{"formula": "Co4PdAl5", "sg": "P4/mmm", "xc": "r2SCAN", "electronic density of states near the Fermi level (within about 0.2 eV) [states/eV per atom]": 0.303, "arithmetic mean of the Voigt and Reuss shear moduli [GPa]": 117.2, "isotropic Young's modulus in the Voigt–Reuss–Hill (VRH) scheme [GPa]": 291.9, "C11 [GPa]": 349.9, "C12 [GPa]": 90.47, "C13 [GPa]": 140.9}
{"formula": "Cu2LaMg", "case": "film with its surfaces parallel to the (10-10) planes, about 8 Å thick, with Au for the outermost Cu", "xc": "r2SCAN", "electronic density of states near the Fermi level (within about 0.2 eV) [states/eV per atom]": 0.633}